Simulation summary

compound  symmetry  functional  formation energy per atom [eV per atom]
SnGe2  C2/m  DFT (PBEsol)  0.03